First-principles data

Task: estimate the r²SCAN on HSE06 geometries result for Al-site Ti adjacent to N-site S in aluminum nitride (AlN) (charge +1, spin 1/2, about Cs symmetry, nucleus: Ti with 4 N at 1.91 to 2.38 Å and 1 S at 2.36 Å, part of the defect and with the most spin) (remark: transition-metal guests' couplings missed their lab check; the orbital term is left out, and may be large; in a test radical the isotropic part was over 25% off the all-electron value).
Answer: A_dip(⁴⁷Ti) (A∥ = A_iso + 2A_dip) 13.1 MHz